DFT results

HgMn3SeTe3 [P3m1], on the lattice of HgZn3SeTe3 / PBEsol / lowest q = 0 optical phonon frequency ν_opt (minus sign if imaginary) 15.59 1/cm
copper gallium iodide (CuGaI4) [I-4] / N12 (remark: doubtful: it relaxed to a cell whose proportions differ from the given one's by over 8%) / calculated Eg^dir 2.067 eV
yttrium aluminum oxide (YAl3O6) [R3], +2.25% [0001] uniaxial strain, lateral dimensions fixed / HISS / calculated band-gap energy 8.14 eV
KNaTa2O6 [Fm-3m], -1.5% biaxial strain in the (001) plane / r2SCAN / energy difference ΔE with respect to the unstrained lattice 10.19 meV/atom / direction-averaged in-plane stress σip (positive for tension) -8.647 GPa
Zr4CO3 [Pm-3m] / MACE-MPA-0 (machine-learned potential) / Debye temperature (elastic) 492.4 K
BaMg7O8 [P-6m2] / AK13 / electron band mass 0.39 m0
IrRhPt10 intermetallic [I4/mmm], P = 4.5 GPa / PBEsol (remark: without LO-TO splitting) / highest-frequency Γ mode without LO–TO splitting 218 1/cm
B1 AlN, +1.2% [110]/[001] shear strain / AM05 / energy difference ΔE with respect to the unstrained lattice 1.169 meV/atom / tangential stress 3.737 GPa
cesium palladium telluride (Cs2PdTe2) [Immm] / PBEsol / electron band mass 0.62 m0
Cd4SO3 [P63mc] / PBEsol / cell volume per atom 18.1 Å^3/atom
rubidium scandium chloride (Rb3ScCl6) [R-3] / revM11 / calculated band-gap energy 10.66 eV
titanium tantalum silicide (Ti2TaSi6) [C222] / HSE06 (remark: doubtful: it includes the strain energy of another functional's geometry) / ΔHf -0.57 eV/atom
InGa2AlO6 [R-3] / LDA / cell volume per atom 10.3 Å^3/atom
InLiSSe [I212121], uniaxial strain ∥ [100]: +1.5% / PET-MAD-S 1.6 (machine-learned potential) / energy difference ΔE with respect to the unstrained lattice 0.482 meV/atom / stress along the uniaxial loading direction (positive for tension) 0.419 GPa
cesium gold phosphide (Cs3Au3P2) [R-3m] / r2SCAN / lowest q = 0 optical phonon frequency ν_opt (minus sign if imaginary) 34.00 1/cm
K3WS4 [I-43m] / HSE06 / cell volume per atom 29.2 Å^3/atom
TaRh intermetallic [P4/mmm], same cell size and shape as VRh / HSE06 / calculated band-gap energy 0.00 eV; vs measured: unstrained TaRh (phase not stated): band gap = 0 eV (a metal, no gap)
In5P4Sb [I-4], on the lattice of In5As4Sb / PBEsol (remark: without LO-TO splitting) / highest-frequency Γ mode without LO–TO splitting 291 1/cm
VAgZn2 intermetallic [P4/mmm] / HISS+SOC / calculated band-gap energy 0.00 eV
hcp Ag [P63/mmc], +6.75% [0001]/[11-20] shear strain / HSE12s / lowest q = 0 optical phonon frequency ν_opt (minus sign if imaginary) 61.44 1/cm
strontium silver indium germanide (SrAg2InGe) [Imm2] / r2SCAN (remark: without LO-TO splitting) / highest-frequency Γ mode without LO–TO splitting 199 1/cm
Cu2In [Cmcm] / HISS / lowest q = 0 optical phonon frequency ν_opt (minus sign if imaginary) 83.55 1/cm
SnGe2Se6 [C2/c] / r2SCAN / lowest q = 0 optical phonon frequency ν_opt (minus sign if imaginary) 34.68 1/cm / mean high-frequency relative permittivity 6.984 / isotropically averaged refractive index n(λ → ∞) 2.643
cesium osmium fluoride (CsOsF6) [R-3m] / SevenNet-l3i5 (machine-learned potential) / cell volume per atom 19.2 Å^3/atom